Q: What does r2SCAN with HSE06 band edges give for the Y/Ge (111) metal-semiconductor junction?
A: The electron barrier is 0.229 eV and the hole barrier is 0.424 eV.

Task: estimate the r2SCAN with HSE06 band edges result for WSi2 on GaSb(110) (remark: this method failed a lab check: a barrier's change between two contacts on one III–V crystal; this method failed a lab check: a barrier's change between two nitrides or other such compounds on Si or Ge).
Answer: electron barrier 0.264 eV and hole barrier 0.273 eV

Q: What does r2SCAN+rVV10 with HSE06 band edges give for a film of fcc Au (111) on monoclinic Lu$_2$WO$_6$ (001), fit 4 (remark: this method failed a lab check: a barrier's change between two metals on one substrate)?
A: The electron barrier is 1.26 eV and the hole barrier is 3.48 eV.

Task: estimate the r2SCAN+rVV10 with HSE06 band edges result for a film of tetragonal WSi$_2$ (110) on orthorhombic SiS$_2$ (010) (remark: this method failed a lab check: a barrier's change between two metals on one substrate).
Answer: electron barrier 1.38 eV and hole barrier 2.50 eV

Q: What does r2SCAN with hybrid band edges give for a 4H-SiC channel with an a-Ta$_{0.8}$Al$_{0.2}$O$_{2.3}$ dielectric (remark: a learned potential made the glass; this method failed a lab check: barrier for electrons)?
A: The electron barrier is 0.256 eV.

Q: What does r2SCAN+rVV10 with HSE06 band edges give for a film of pyrite-type PdAs$_2$ (110) on cubic BAs (110) (remark: this method failed a lab check: a barrier's change between two metals on one substrate)?
A: The electron barrier is 1.58 eV and the hole barrier is 0.173 eV.

Task: estimate the r2SCAN with HSE06 band edges result for TiN on GaAs(001) (remark: this method failed a lab check: a barrier's change between two contacts on one III–V crystal; this method failed a lab check: a barrier's change between two nitrides or other such compounds on Si or Ge).
Answer: electron barrier 0.954 eV and hole barrier 0.272 eV
When TiN on GaAs is measured, the Schottky barrier for electrons is 0.61 eV (298 K, FATFET gate, oxygen-containing evaporated TiN film under Au, ideality factor 1.12, forward I-V).

Q: What does r2SCAN+rVV10 with HSE06 band edges give for a film of fcc Pd (100) on α-ThSiO$_4$ (110), fit 2 (remark: this method failed a lab check: a barrier's change between two metals on one substrate)?
A: The electron barrier is 3.14 eV and the hole barrier is 3.66 eV.

Task: estimate the r2SCAN+rVV10 with HSE06 band edges result for a film of cubic MgAg (110) on cubic CdTe (110) (remark: this method failed a lab check: a barrier's change between two metals on one substrate).
Answer: electron barrier 0.249 eV and hole barrier 1.04 eV

Q: What does r2SCAN+rVV10 with HSE06 band edges give for ML SnO on a NbS$_2$ electrode (remark: this method failed a lab check: a barrier's change between two contacts, against spectra)?
A: The electron barrier is 3.21 eV and the hole barrier is 0.780 eV.

Q: What does r2SCAN+rVV10 with HSE06 band edges give for a film of L12 ScRh$_3$ (100) on α-Nd$_2$S$_3$ (100) (remark: this method failed a lab check: a barrier's change between two metals on one substrate; 4f levels left out)?
A: The electron barrier is -0.455 eV and the hole barrier is 1.88 eV.

Q: What does r2SCAN+rVV10 with HSE06 band edges give for a film of monoclinic TaSb$_2$ (001) on orthorhombic Bi$_2$SiO$_5$ (100) (remark: this method failed a lab check: a barrier's change between two metals on one substrate)?
A: The electron barrier is 1.21 eV and the hole barrier is 2.53 eV.

Q: What does r2SCAN+rVV10 with HSE06 band edges give for a film of cubic LaMg (110) on tetragonal CuBSe$_2$ (101) (remark: this method failed a lab check: a barrier's change between two metals on one substrate)?
A: The electron barrier is 1.15 eV and the hole barrier is 1.20 eV.

Q: What does r2SCAN+rVV10 with HSE06 band edges give for Fm-3m Ag(111) on Pna21 CdP2(110) (remark: this method failed a lab check: a barrier's change between two metals on one substrate)?
A: The electron barrier is 1.08 eV and the hole barrier is 1.04 eV.
In experiments on Ag on CdP2, the Schottky barrier for electrons is 1.03 eV (single crystal, 2e+16 carriers per cm³, n-type, metal deposited in vacuum, cleaved surface).

Task: estimate the r2SCAN+rVV10 with HSE06 band edges result for a film of fcc Ag (111) on cubic CdS (111)A, fit 3 (remark: this method failed a lab check: a barrier's change between two metals on one substrate).
Answer: electron barrier 0.639 eV and hole barrier 1.47 eV
Measurements on Ag on CdS find a Schottky barrier for electrons of 0.56 eV (300 K).

Q: What does r2SCAN+rVV10 with HSE06 band edges give for a film of bcc Mo (110) on trigonal CaMg$_2$As$_2$ (0001), fit 3 (remark: this method failed a lab check: a barrier's change between two metals on one substrate)?
A: The electron barrier is 0.404 eV and the hole barrier is 1.44 eV.